Ga4SnSb2Se (I-42m) by HSE06+D3 -> magnetic moment per atom 0.00 μB per atom
Pd3S2 (R32) by r²SCAN -> magnetic moment per atom 0.00 μB per atom
BaSb2O6 (barium metaantimonate) (P-31m) by r2SCAN+rVV10 -> magnetic moment per atom 0.00 μB per atom
CdIn2GeN4 (I-42m) by r2SCAN+rVV10 -> magnetic moment per atom 0.00 μB per atom
ScTaRu2 (Fm-3m) by r2SCAN+rVV10 -> magnetic moment per atom 0.00 μB per atom
MgRuO4 (P21/c) by r²SCAN -> magnetic moment per atom 0.00 μB per atom
CaIn2GeN4 (I-42m) by r²SCAN -> magnetic moment per atom 0.00 μB per atom
Nb15VN20 (Cm) by LDA -> magnetic moment per atom 0.00 μB per atom
SnGeF6 (Fm-3m) by r2SCAN0 -> magnetic moment per atom 0.00 μB per atom
HfSe2S (P21/m) by r²SCAN -> magnetic moment per atom 0.00 μB per atom
Mo13O33 (P1) by r2SCAN+U (remark: the magnetic order is undecided) -> magnetic moment per atom 0.00 μB per atom
Bi7TaSi8O28 (P1) by r²SCAN -> magnetic moment per atom 0.00 μB per atom
Hf3Sb (I-4) by r²SCAN -> magnetic moment per atom 0.00 μB per atom
PbCuO2Cl (Cmcm) by r2SCAN+rVV10 -> magnetic moment per atom 0.00 μB per atom
Ga2GeO5 (Pnnm) by HSE06 -> magnetic moment per atom 0.00 μB per atom
DyNi4Al (Cmmm) by r²SCAN (remark: 4f moments left out) -> magnetic moment per atom 0.00 μB per atom [observed: DyNi4Al (CaCu5 type, P6/mmm): saturation moment per atom = 1.15 μB (polycrystal, 4 K, spontaneous, extrapolated to zero field, magnetisation)]
Ca4HfTiO8 (Pnnm) by HSE06 -> magnetic moment per atom 0.00 μB per atom
PbSn2Ge (I-42d) by r2SCAN+rVV10 -> magnetic moment per atom 0.00 μB per atom
ThRu2Si2 (I4/mmm) by r²SCAN -> magnetic moment per atom 0.00 μB per atom
Sr2Ti6O11N2 (Cm) by r²SCAN -> magnetic moment per atom 0.00 μB per atom
SnTaNbO6 (Cc) by r²SCAN -> magnetic moment per atom 0.00 μB per atom
CaNiF5 (C2/c) by r²SCAN -> magnetic moment per atom 0.00 μB per atom
Co7Al (Fm-3m) by r²SCAN -> magnetic moment per atom 1.46 μB per atom
Co2ZnSi (Fm-3m) by r²SCAN -> magnetic moment per atom 0.00 μB per atom